Q: What does r2SCAN+rVV10 give for ThLaS3 (space group R3c)?
A: The bulk modulus is 68 GPa.